{"compound": "YFe2O4", "space_group": "#10", "system": "cobalt-on-iron substitution, on 1 of 8 sublattice sites", "method": "HSE", "net spin moment of the cell [μB]": 1}
{"compound": "SrMg2Zn9", "space_group": "#12", "system": "neutral zinc-on-magnesium antisite defect, cell size N_atoms = 36", "method": "HSE", "density of states within about 0.4 eV of the Fermi level [states/eV per atom]": 0.252}
{"compound": "CoPtNi2", "space_group": "I4/mmm", "system": "(100) surface, 7.2 Å film", "method": "HSE", "work function [eV]": 4.45}
{"compound": "MgLa2Zn", "space_group": "#123", "method": "GGA-PBEsol", "remark": "without LO-TO splitting", "highest zone-center phonon [cm⁻¹]": 194}
{"compound": "La2Pt3MnSi4", "space_group": "#115", "method": "r²SCAN", "density of states within about 0.4 eV of the Fermi level [states/eV per atom]": 0.432, "spin polarisation near the Fermi level [%]": 4.72, "largest spin moment on one atom [μB]": 3.775}
{"compound": "HgZnTe2", "space_group": "#31", "method": "HSE", "calculated widest gap near the Fermi level [eV]": 0.874, "calculated gap between filled and empty levels [eV]": 0.874}
{"compound": "GaAlSb2", "space_group": "#122", "system": "(110) surface, 13.0-Å-thick slab", "method": "GGA-PBEsol", "ionization energy [eV]": 4.67}
{"compound": "Hf5Zr3N2", "space_group": "#15", "system": "neutral hafnium-site vacancy (12-fold site), cell size N_atoms = 40", "method": "GGA-PBEsol", "density of states within about 0.4 eV of the Fermi level [states/eV per atom]": 0.885}
{"compound": "Nb2PtAl3", "space_group": "P63/mmc", "system": "(10-10) surface, 9.0 Å film", "method": "HSE", "remark": "doubtful: it includes the strain energy of another functional's geometry", "surface energy [J/m²]": 2.10}
{"compound": "Ta4CS5", "space_group": "#12", "system": "(100) surface, 7.3-Å-thick slab", "method": "GGA-PBEsol", "work function [eV]": 4.21}
{"compound": "Hf3TaMn2Au18", "space_group": "#107", "method": "GGA-PBEsol", "density of states within about 0.4 eV of the Fermi level [states/eV per atom]": 0.899, "spin polarisation near the Fermi level [%]": -15.98, "largest spin moment on one atom [μB]": 4.247, "energy of mixing from Hf2MnAu9 and Ta2MnAu9 in the P4/mmm structure [meV/atom]": -1.257}
{"compound": "Ti3W2Zn", "space_group": "P4/mmm", "method": "PET-OMat-S (machine-learned potential)", "volume [Å³ per atom]": 16.0}
{"compound": "Hf3ZrN2", "space_group": "#12", "system": "carbon-on-nitrogen substitution (next to 4 Hf and 2 Zr), on 1 of 12 sublattice sites", "method": "r²SCAN", "density of states within about 0.4 eV of the Fermi level [states/eV per atom]": 0.632}
{"compound": "Sc4Zn", "space_group": "I4/mmm", "system": "(101) surface, 12.7 Å film", "method": "HSE12", "density of states within about 0.2 eV of the Fermi level [states/eV per atom]": 0.680}
{"compound": "TaPd6Bi", "space_group": "#123", "method": "vdW-DF3-opt1", "density of states within about 0.4 eV of the Fermi level [states/eV per atom]": 0.568}
{"compound": "NaCaLaF6", "space_group": "#143", "system": "yttrium-on-lanthanum substitution, on 1 of 6 sublattice sites", "method": "GGA-PBEsol", "substitution energy [eV]": -0.09}
{"compound": "HfNi2Si3", "space_group": "C2/m", "system": "neutral C interstitial, 48-atom cell", "method": "r²SCAN", "largest shift of a host atom [Å]": 0.205}
{"compound": "Hf5Ti2C7", "space_group": "P-1", "system": "neutral C interstitial, 42-atom cell, from the pure elements", "method": "vdW-DF3-opt2", "remark": "doubtful: it includes the strain energy of another functional's geometry", "formation energy [eV]": 2.42}
{"compound": "In2Ga3P2Sb3", "space_group": "Cm", "method": "r2SCAN+D3(BJ)-ATM", "formation energy [eV per atom]": -0.26}
{"compound": "ZrPdAg", "space_group": "#129", "system": "niobium-on-zirconium substitution, on 1 of 8 sublattice sites", "method": "HSE", "density of states within about 0.4 eV of the Fermi level [states/eV per atom]": 0.375}
{"compound": "BeCdSe2", "space_group": "#122", "system": "(110) surface, 8.0-Å-thick slab", "method": "GGA-PBEsol", "surface energy [J/m²]": 0.44}
{"compound": "Sc6InAl5", "space_group": "C2/m", "system": "Cd substituting for Al (site 3 of 3), 1 in 10", "method": "DFT-LDA", "remark": "doubtful: it includes the strain energy of another functional's geometry", "substitution energy [eV]": 0.22}
{"compound": "K2HSBr", "space_group": "P21/m", "system": "(010) surface, 7.2 Å film", "method": "r2SCAN+D4", "ionization energy [eV]": 4.95}
{"compound": "Li2LaBiSe4", "space_group": "#10", "system": "phosphorus-on-selenium substitution (next to 2 Bi, 1 La and 3 Li), on 1 of 16 sublattice sites", "method": "r²SCAN", "substitution energy [eV]": 2.49}